DFT results

gas-phase ion-pair formation e⁻ + HfCp(NMe2)2 → Hf(NMe2)2⁺ + Cp⁻ + e⁻
functional: r²SCAN-D4//ωB97X-D3(BJ)
remark: not checked against measurements
thermochemical onset at 0 K: 8.14 eV

process C2F3I(g) + e⁻ → CFICF⁺(g, rearranged) + F(g) + 2e⁻, parent molecule: trifluoroiodoethylene
functional: ωB97M-V//ωB97X-D3(BJ)
thermochemical onset at 0 K: 14.37 eV

gas-phase DEA channel W(N2) + e⁻ → W⁻ + N2
functional: PBE0-D3(BJ)//ωB97X-D3(BJ)
remark: not checked against measurements; includes a large, rough spin-orbit shift; a ground state's spin is unsure
thermochemical onset at 0 K: -0.23 eV

gas-phase dissociative ionization e⁻ + AlH2(iPr) → AlH2⁺ + iPr + 2 e⁻
functional: ωB97M-V//ωB97X-D3(BJ)
remark: not checked against measurements
thermochemical onset at 0 K: 10.05 eV

gas-phase dissociative ionization e⁻ + CF3C≡CH → CF3 + C2H⁺ + 2 e⁻, parent molecule: 3,3,3-trifluoropropyne
functional: r²SCAN-D4//ωB97X-D3(BJ)
thermochemical onset at 0 K: 16.44 eV

gas-phase dissociative electron attachment e⁻ + Ta(OEt)5 → Ta(OEt)4 + OEt⁻
functional: r²SCAN-D4//ωB97X-D3(BJ)
remark: not checked against measurements
thermochemical onset at 0 K: 2.82 eV

gas-phase dissociative electron attachment e⁻ + AlH3(OMe2) → AlH2(OMe2)⁻ (as loosely held pieces) + H
functional: r²SCAN-D4//ωB97X-D3(BJ)
remark: not checked against measurements
thermochemical onset at 0 K: 3.26 eV

the gas-phase dissociative ionization e⁻ + SiHMeCl → SiMeCl + H⁺ + 2 e⁻
functional: PBE0-D3(BJ)//ωB97X-D3(BJ)
remark: not checked against measurements
thermochemical onset at 0 K: 16.14 eV

reaction CrOCl4(g) + e⁻ → CrOCl3⁺(g) + Cl⁻(g) + e⁻
functional: ωB97M-V//ωB97X-D3(BJ)
remark: not checked against measurements; the double hybrid and the other functionals disagree; spin-contaminated
thermochemical onset at 0 K: 7.31 eV

AsO(OH)⁻ formation by electron attachment to gas-phase AsO2(OH) with loss of a neutral oxygen atom
functional: r²SCAN-D4//ωB97X-D3(BJ)
remark: not checked against measurements
thermochemical onset at 0 K: 2.01 eV

dissociative electron capture by PH yielding P⁻ + H in the gas phase
functional: CCSD(T)//ωB97X-D3(BJ)
remark: not checked against measurements
thermochemical onset at 0 K: 2.31 eV

gas-phase dissociative electron attachment e⁻ + InMe2(GeH3) → InMe(GeH3)⁻ + CH3
functional: PBE0-D3(BJ)//ωB97X-D3(BJ)
remark: not checked against measurements
thermochemical onset at 0 K: 0.86 eV

the gas-phase dissociative ionization e⁻ + Au(CNMe) → Au + CNMe⁺ + 2 e⁻, CNMe: methyl isocyanide
functional: ωB97M-V//ωB97X-D3(BJ)
remark: not checked against measurements
thermochemical onset at 0 K: 12.28 eV

the gas-phase dissociative ionization e⁻ + BH3(NH3) → BH2(NH3)⁺ + H + 2 e⁻
functional: r²SCAN-D4//ωB97X-D3(BJ)
remark: not checked against measurements
thermochemical onset at 0 K: 9.97 eV

gas-phase dissociative ionization e⁻ + LaCl2(NEtMe) → LaCl2⁺ + NEtMe + 2 e⁻
functional: PBE0-D3(BJ)//ωB97X-D3(BJ)
remark: not checked against measurements
thermochemical onset at 0 K: 9.59 eV

the gas-phase dissociative ionization e⁻ + LuOCl → LuCl⁺ + O + 2 e⁻
functional: B2GP-PLYP-D3(BJ)//ωB97X-D3(BJ)
remark: not checked against measurements
thermochemical onset at 0 K: 12.52 eV

dissociative attachment process e + InCl2(OSiH3) → Cl⁻ + InCl(OSiH3) in the gas phase
functional: B2GP-PLYP-D3(BJ)//ωB97X-D3(BJ)
remark: not checked against measurements
thermochemical onset at 0 K: 0.11 eV

dissociative attachment process e + CH3I → H⁻ + CH2I in the gas phase
functional: CCSD(T)//ωB97X-D3(BJ)
remark: not checked against measurements
thermochemical onset at 0 K: 3.55 eV

gas-phase dissociative ionization e⁻ + CuCp(PH3) → Cu(PH3)⁺ + Cp + 2 e⁻
functional: r²SCAN-D4//ωB97X-D3(BJ)
remark: not checked against measurements
thermochemical onset at 0 K: 9.74 eV

dissociative ionization of gaseous AsClBr into AsCl + Br⁺ + 2 e⁻ by electron impact
functional: r²SCAN-D4//ωB97X-D3(BJ)
remark: not checked against measurements
thermochemical onset at 0 K: 14.55 eV

gas-phase dissociative electron attachment e⁻ + AcOnBu → CH3C(O)OCH2⁻ + nPr, parent molecule: butyl acetate
functional: r²SCAN-D4//ωB97X-D3(BJ)
remark: not checked against measurements
thermochemical onset at 0 K: 2.99 eV

gas-phase dissociative ionization e⁻ + SnMe(CF3) → Sn(CF3) + CH3⁺ + 2 e⁻
functional: CCSD(T)//ωB97X-D3(BJ)
remark: not checked against measurements
thermochemical onset at 0 K: 12.23 eV

gas-phase DEA pathway of SnH2(OH2) with SnH2⁻ as the ionic fragment and H2O as the neutral fragment
functional: B2GP-PLYP-D3(BJ)//ωB97X-D3(BJ)
remark: not checked against measurements
thermochemical onset at 0 K: -0.65 eV

gas-phase dissociative ionization e⁻ + acnac → CH3CCHC(O)CH3⁺ + NMe + 2 e⁻, parent molecule: the neutral radical of the 4-methylamino-3-penten-2-onato ligand
functional: PBE0-D3(BJ)//ωB97X-D3(BJ)
remark: not checked against measurements
thermochemical onset at 0 K: 11.51 eV